At the Stillinger-Weber (force field) level, Zn2SSe (R3m) shows a volume of 21.4 Å³ per atom.